Simulation summary

* orthorhombic NiGe (Pnma), (011) surface: PET-MAD MLIP molecular adsorption energy of H2S (MLIP-relaxed structures) -0.52 eV